CdI2-type PtO<sub>2</sub>, freestanding sheet, 4-layer stack
functional: SevenNet-0+D3(BJ) (machine-learned potential)
energy of cleavage: 0.5 J/m2

Cu<sub>3</sub>AgBr<sub>4</sub> [P-43m]
functional: PBE
ΔH<sub>f</sub>: -0.3 eV per atom

InGa<sub>3</sub>S<sub>4</sub> [P3m1], neutral sulfur monovacancy (VS) (site 4 of 4), 32-atom simulation cell, with respect to the elemental phases
functional: MACE-MPA-0+D3(BJ) (machine-learned potential)
E<sub>form</sub>: 2.0 eV

GaAlO<sub>3</sub>, thin (0001)-oriented layer, ~9 Å thick
functional: r2SCAN
electron affinity χ: 2.7 eV